Computed values

hexagonal SmRhBi (space group P$\bar{6}$2m, hexagonal) | r2SCAN (remark: 4f moments left out) | magnetic moment per atom 0.00 μB/atom
NdTaO4 (space group P21/c) | r2SCAN+rVV10 | modulus of elasticity in shear 61 GPa | Young modulus 162 GPa